Computed values

Formula, System, Theory, Remark, Result
(111)-cut slab of r-phase (R3) HfO2 with 2 cationic layers and vacuum on both sides, "indices referred to a 5.1 × 5.1 × 5.1 Å cell, clean surfaces, faces labeled by the as-cut polarization", r²SCAN+rVV10, "this method missed its lab check; the film left that phase as it relaxed, and what it became depends on the search", interlayer relaxation between cation layers 1 and 2 relative to the bulk (numbered from the positive polar surface) -6.3 %
a free-standing (111) film of 5 cation layers cut from monoclinic (P21/c) ZrO2, with 1 HCl taken up on each face per 49 Å² cell, r²SCAN+rVV10, not checked against measurements, "cation interlayer relaxation Δd_1,2 vs. bulk (counted from the surface inward, top and bottom averaged) 0.2 %; cation interlayer relaxation Δd_2,3 vs. bulk (counted from the surface inward, top and bottom averaged) 0.4 %"
freestanding (101)-oriented rutile GeO2 (P42/mnm) film 6 cation layers thick, "2×1 supercell, 1 H2O adsorbed on each surface per 46 Å² cell", r²SCAN+rVV10, not checked against measurements, "cation interlayer relaxation Δd_1,2 vs. bulk (counted from the surface inward, top and bottom averaged) -0.9 %; cation interlayer relaxation Δd_2,3 vs. bulk (counted from the surface inward, top and bottom averaged) 0.5 %; cation interlayer relaxation Δd_3,4 vs. bulk (counted from the surface inward, top and bottom averaged) -0.1 %"
"substrate-free Hf0.5Zr0.5O2 film 2 cation layers thick, cut parallel to the (001) plane of the monoclinic P21/c crystal", "Hf/Zr alternating plane by plane, after adsorption of 2 H2O per side per 27 Å² cell", r²SCAN+rVV10, not checked against measurements; sensitive to the arrangement of H, interlayer relaxation between cation layers 1 and 2 relative to the bulk (numbered from the surface with the higher vacuum level) 1.4 %